We ran r2SCAN on Si3Ge (P-4m2) with As on 1.04% of the Si sites (3.8×10²⁰ cm⁻³) (ordered alloy, periodic array of neutral dopants, site beside 2 Si and 2 Ge, at the undoped r2SCAN lattice, site symmetry mm2, no spin-orbit coupling) (remark: not checked against measurements; another form is close in energy, and other methods may prefer it) and found that its free-electron-to-donor ratio n/N_D is 1. We ran RPBE on r2SCAN geometries on Ag diffusion via vacancies in Si2Ti (Cmcm) (Ti-site substitution plus Ti vacancy, a < c < b cell convention) (remark: not checked against measurements; an upper bound; activation energies built on it missed their lab check) and found that its E_m along [001] is 4.01 eV, its upper bound on the migration barrier within the (010) plane is 4.95 eV and its energy of the highest solute–vacancy exchange transition state above the lowest-energy solute–vacancy pair is 2.92 eV. When atomic H adsorbed on Si-terminated Mo3Si(110) precovered with 3.0 CO per nm² (1.35 nm² cell) is calculated with r2SCAN+rVV10//rev-vdW-DF2 (remark: the same calculation in rev-vdW-DF2 missed its lab check on clean surfaces), the formation energy referenced to gas-phase H2 is -0.16 eV and the E_ads − E_ads(clean surface), positive if weaker is -0.02 eV. When an O atom (neighbours In at 2.06 Å (which has 5 O), In at 2.11 Å (5 O), In at 2.14 Å (6 O)) in amorphous In-Ga oxide (In:Ga = 1:1) (defect-free, quenched sample 8, 1 eV broadening, energy scale calibrated to ZnO's measured peak) is calculated with r2SCAN with half a core hole (remark: not checked against measurements; a learned potential made the glass), the oxygen K-edge photoabsorption cross section at peak 1 of 2 is 1.13 Mb and the σ_peak (O K-edge, 2nd of 2 peaks) is 0.90 Mb. When interstitial H in the near-interface region of the Al2O3/In-terminated InP(001) system (6.1 Å into the InP from interface 2, the lower cation-terminated (001) face of InP against Al2O3, bonded to 1 P at charge +1, bonded to 1 In at charge -1) is calculated with HSE06 (remark: one site in one model; its depth differs with its charge; this method missed its lab check), the disproportionation energy U_eff for 2 D^q → D^(q+1) + D^(q−1), q = 0 is -0.44 eV. When an SnS-type monolayer of SnGeTe2 (Ge and Te above, Sn and Te below) (undistorted form, lattice and atoms fully relaxed) is calculated with LDA (remark: not checked against measurements), the energy referenced to the polar state is 16.93 meV per 4-atom cell. We ran r2SCAN on C substituting for O (C_O) in alpha-Ga2O3 (net charge: -1, unpaired electrons: 1) and found that its on-site force constant of C along the softest direction is 9.9 eV/Å², its on-site force constant of C along the intermediate principal axis is 21.2 eV/Å² and its C self-force constant along the stiffest principal axis is 27.4 eV/Å². When a C atom (in CHO2; bonded to H and 2 O) of reacted HCOOH (split into CHO2 (on Zn) and H (on O)) on ZnO(10-10) (wurtzite, clean surface) (surface coverage 0.75 nm⁻²) is calculated with PBEsol ΔSCF on r2SCAN+rVV10 geometries (remark: other products may be lower; less sure, as electrons probably drifted into a level that the hole pulls down), the C 1s core ionization energy (relative to the vacuum level of the surface with no adsorbate, calibrated using one experimental peak) is 293.39 eV. We ran harmonic transition-state theory on RPBE//rev-vdW-DF2 on the elementary step *MoOBr2 → *MoBr2 + *O on tetragonal-phase MoSi2(110) with mixed Mo/Si termination and found that its log10(k_f/s⁻¹) at 200 °C is 4.8, its log10(k_f/s⁻¹) at 300 °C is 6.3, its log10(k_f/s⁻¹) at 400 °C is 7.3 and its log10 of the reverse rate constant in s⁻¹ at 300 °C, per site at unit coverages is 7.2. When Y/Nb co-substituted Pca2₁ HfO2 (Y on 6.25% of cation sites, Nb on 6.25% of cation sites) (in-plane lattice fixed to the polar phase's (001) plane at +2% biaxial strain, most stable orientation of this phase, one Hf28Y2Nb2O64 special quasirandom structure) is calculated with r2SCAN+rVV10, the volume/cation is 34.09 Å3 and the mean in-plane stress (tensile positive) is 6.3 GPa. We ran HSE06 (partly with r2SCAN force constants) + T-matrix and Boltzmann transport on Zn substituting for Si (Zn_Si) in 4H-CSi (polytype: 4H, site: Si (hexagonal), charge: -1, unpaired electrons: 1, defect conc.: 1E20/cm³, free-carrier scattering: not included) (remark: the same calculation in r2SCAN missed its lab check on dopants that give free carriers; the defect's scattering is probably a little low; leaves out scattering by the defect's spin or reorientation; rough, as its electronic state depends on the k-points) and found that its mean defect-induced phonon scattering rate at 2 THz is 0.51 ns⁻¹, its mean defect-induced phonon scattering rate at 3 THz is 3.8 ns⁻¹, its mean defect-induced phonon scattering rate at 4 THz is 33 ns⁻¹, its mean defect-induced phonon scattering rate at 6 THz is 200 ns⁻¹, its mean defect-induced phonon scattering rate at 8 THz is 96 ns⁻¹ and its mean defect-induced phonon scattering rate at 12 THz is 110 ns⁻¹. We ran RPBE on Mg migration along the Σ5 (210)[001] symmetric tilt grain boundary in fcc Cu (remark: the same calculation in r2SCAN missed its lab check; may depend on the cell's width) and found that its minimum activation energy over directions, referenced to bulk diffusion is -0.41 eV and its E_a,gb(min) − E_a,bulk + ΔE_seg is -1.01 eV. We ran r2SCAN on HSE06 geometries on B substituting for Si paired with F substituting for O (B_Si–F_O) in HfO4Si (I41/amd) (charge -1, spin 1/2, about Cs symmetry, nucleus: O with 1 B at 1.44 Å and 2 Hf at 2.13 to 2.24 Å, 1.44 Å from the atom with the most spin) (remark: this charge is never the stable one; in a test radical the isotropic part was over 25% off the all-electron value) and found that its isotropic hyperfine parameter a for ¹⁷O is -49.0 MHz and its ¹⁷O anisotropic HFCC A_aniso (A∥ = A_iso + 2A_aniso) is -5.65 MHz. When the step Ir(acac)* → Ir(CH3C(O)CHC(CH2)O)* + H* on an Ir(100) slab (acac: acetylacetonate) is calculated with harmonic transition-state theory on optB88-vdW//rev-vdW-DF2 (remark: the same calculation in rev-vdW-DF2 missed its lab check on barriers), the log10(k_f/s⁻¹) at 200 °C is 7.0, the log10(k_f/s⁻¹) at 300 °C is 8.0, the log10(k_f/s⁻¹) at 400 °C is 8.7 and the log10 of the reverse rate constant in s⁻¹ at 300 °C, per site at unit coverages is 2.9. We ran r2SCAN+rVV10 on the reaction AsH2C(CH3)3(g) → AsHC(CH3)3* + H* (dissociative adsorption) at two neighbouring top atoms (bare Si and bare Si) on otherwise H-passivated Si(111) surface (1.15 nm² simulation cell) and found that its ΔE_ZPE of the intrinsic activation barrier (adsorbed state → TS) is -0.07 eV, its ZPE contribution to the saddle-point energy relative to the separated reactants is -0.05 eV, its change in zero-point energy on adsorption, before reaction is 0.02 eV and its change in the product's energy relative to the separated reactants on including ZPE is 0.02 eV. We ran r2SCAN on a free-standing 1.75 nm thick (100) film of CoSi (P213) (32 atomic planes, top and bottom Co/Si-terminated and truncated 0.87 Å above the next Co/Si plane, ordered F adatoms on the top face at a coverage of 5.2 nm⁻², 300 K, in-plane transport along the less conducting <100> axis) (remark: not checked against measurements; magnetic here, unlike the bulk, perhaps spuriously; functionals differ widely on its moments) and found that its ballistic conductance per unit width at E − E_F = -0.2 eV is 4.14 G₀/nm, its ballistic conductance per unit width at E − E_F = -0.1 eV is 3.11 G₀/nm, its ballistic conductance per unit width at E − E_F = +0.1 eV is 3.37 G₀/nm and its ballistic conductance per unit width at E − E_F = +0.2 eV is 3.53 G₀/nm.